Al3Sc in Pm-3m, L12 structure, under a constant hydrostatic tension of 2 GPa, in tension along [100], other stresses relaxed, stress and strain counted from the hydrostatic state | DFT-r2SCAN | lowest phonon frequency (over a small supercell's wavevectors without the translations, negative if imaginary, at 10% tensile strain): 2.43 THz
amorphous In-Ga oxide (In:Ga = 1:5), Ga atom (bonded to 4 O; 2.61 Å from the defect) at interstitial H (charge -1; as a hydroxyl; nearest metals In at 2.5 Å, Ga at 2.6 Å, Ga at 2.6 Å, In at 3.0 Å and Ga at 3.2 Å) | DFT-r2SCAN (remark: such values missed their lab check; a learned potential made the glass; metals trap two of the electrons, and in HSE06 such forms are almost never as stable as charge +1) | quadrupole coupling C_Q of ⁷¹Ga: 24.8 MHz | field-gradient asymmetry η: 0.19
the gas-phase ligand exchange ReCl5 + AlI3 → ReCl4I + AlClI2 | ωB97M-V//ωB97X-D3(BJ) (remark: not checked against measurements; strong spin-orbit coupling is left out) | reaction enthalpy at 298 K: -23.3 kJ/mol | Gibbs energy of reaction at 100 °C and 1 bar: -30.4 kJ/mol | Gibbs energy of reaction at 200 °C and 1 bar: -32.3 kJ/mol | Gibbs energy of reaction at 300 °C and 1 bar: -34.2 kJ/mol | Gibbs energy of reaction at 400 °C and 1 bar: -36.1 kJ/mol
Cr adatom on free-standing monolayer phosphorene | DFT-HSE06 (remark: the same atoms are lower as another defect; not checked against measurements) | binding energy of the free neutral atom to the sheet (positive if bound): 1.25 eV
(3OH + H2O)/AlN(0001) with one adsorbate on each top-layer Al, Cl atom (bonded to Si; accepting 2 H bonds from O; one of 2 alike) of intact adsorbed SiH2Cl2, coverage 1.00 per nm² | r²SCAN ΔSCF on r²SCAN+rVV10 geometries (remark: not checked against measurements; the slab has an unscreened polarization field; the surface is metastable, as it has a lower form; at best metastable, as a reacted form is lower; a bond of the surface opens) | core-level Cl 2p3/2 binding-energy shift (relative to Cl bonded to Si in gaseous SiH2Cl2): -3.27 eV | initial-state part of the Cl 2p3/2 shift (relative to Cl bonded to Si in gaseous SiH2Cl2): -1.77 eV | final-state (screening) part of the Cl 2p3/2 shift (relative to Cl bonded to Si in gaseous SiH2Cl2): -1.50 eV
EtSH adsorbed on GaAs(100)-(2×2), ending in As-S pairs, coverage 0.78 per nm², intact | RPBE-D3//r²SCAN+rVV10 (remark: not checked against measurements) | adsorption energy (negative if bound): -0.53 eV
surface reaction SiH3N(CH3)2(a) → N(CH3)2(a) + SiH3(a) on Si-terminated Mo3Si(110) with Cl preadsorbed at 8.9 atoms nm⁻², 1.35 nm² cell | harmonic transition-state theory on optB88-vdW//rev-vdW-DF2 (remark: the same calculation in rev-vdW-DF2 missed its lab check on clean surfaces' barriers; the surface itself rearranges; the layer rearranges into a higher form than its reference, and a lower one may exist; may be too fast, as any rise to the separated fragments isn't counted) | log10 of the forward rate constant in s⁻¹ (200 °C): -23.8 | log10 of the forward rate constant in s⁻¹ (300 °C): -17.9 | log10 of the forward rate constant in s⁻¹ (400 °C): -13.8 | log10 of the reaction probability per collision from the gas (300 °C, if the layer doesn't block it): -29.8
adsorbate-free Cu (100) facet, N atom (in H3N2; bonded to 2 H and N, and to Cu of the surface) of the adsorbed product of the step N2H4 → NHNH2* + H* (N2H4 dissociates at a bond to H), coverage 0.99 per nm² | r²SCAN+rVV10 (remark: the product may have lower forms) | bond length N-H: 1.02 Å | bond length N-N: 1.46 Å | bond length N-Cu (to the surface): 2.08 Å | height above the adsorbate-free surface's top heavy atom: 1.9 Å